Computed values

Formula  Theory  Remark  Result
FeAl₃Si₂(001)/K₂Te(110) interface  r2SCAN+rVV10  this method failed a lab check: work of separation  ideal work of separation 0.851 J/m2
hexagonal GaN(112̄0)/Ca₂GeO₄(010) interface  r2SCAN+rVV10  -  ideal work of separation 1.29 J/m2; closest atomic contact across the interface 1.85 Å; interface dipole potential step ΔV 1.35 eV
LaOCl(001)/SrS(100) interface, coincidence cell 2  r2SCAN+rVV10  -  ideal work of separation 0.274 J/m2; closest atomic contact across the interface 3.22 Å; interface dipole potential step ΔV 0.126 eV
KF(100)/Si₃Ge(110) [diamond structure (100)] interface  r2SCAN+rVV10  -  ideal work of separation 0.438 J/m2; closest atomic contact across the interface 1.83 Å; interface dipole potential step ΔV -3.98 eV
Fm-3m NaF(100) on I4/mmm Ca4Sb2O(001)  r2SCAN+rVV10  -  ideal work of separation 0.570 J/m2; closest atomic contact across the interface 2.35 Å; interface dipole potential step ΔV -1.27 eV
GeS(001)/InTaO₄(010) interface  r2SCAN+rVV10  -  ideal work of separation 0.493 J/m2; closest atomic contact across the interface 1.98 Å; interface dipole potential step ΔV 0.0693 eV
PtSn(101̄0)/NiSi(001) interface  r2SCAN+rVV10  -  ideal work of separation 2.13 J/m2; closest atomic contact across the interface 2.39 Å; work function difference (PtSn minus NiSi) -0.102 eV
ScF₃(110)/rhombohedral BaTiO₃(112̄0) interface  r2SCAN+rVV10  -  ideal work of separation 2.27 J/m2; closest atomic contact across the interface 1.99 Å; interface dipole potential step ΔV 2.43 eV
α-W(110)/TaIr₃(110) interface  r2SCAN+rVV10  -  ideal work of separation 5.93 J/m2; closest atomic contact across the interface 2.51 Å; work function difference (W minus TaIr₃) 0.408 eV
CsCl(110)/AlInAs₂(112) [zincblende (110)] interface  r2SCAN+rVV10  -  ideal work of separation 0.387 J/m2; closest atomic contact across the interface 2.30 Å; interface dipole potential step ΔV -2.77 eV
KF(100)/SrSiO₃(100) interface, coincidence cell 2  r2SCAN+rVV10  -  ideal work of separation 0.623 J/m2; closest atomic contact across the interface 2.43 Å; interface dipole potential step ΔV -0.755 eV
R-3m Sb(0001) on F-43m ZnS(111)B, fit 3  r2SCAN+rVV10  this method failed a lab check: work of separation  ideal work of separation 0.522 J/m2
CeO₂(111)/Si(111) interface  r2SCAN+rVV10  -  ideal work of separation 3.10 J/m2; closest atomic contact across the interface 1.66 Å; interface dipole potential step ΔV 0.106 eV
Na(100)/MgO(100) interface  r2SCAN+rVV10  this method failed a lab check: work of separation  ideal work of separation 0.342 J/m2
F-43m BeSe(100) on P63mc CdSe(11-20)  r2SCAN+rVV10  -  ideal work of separation 0.931 J/m2; closest atomic contact across the interface 2.10 Å; interface dipole potential step ΔV -0.305 eV
Au(110)/Y₂C₃(110) interface  r2SCAN+rVV10  -  ideal work of separation 2.75 J/m2; closest atomic contact across the interface 2.21 Å; work function difference (Au minus Y₂C₃) 2.02 eV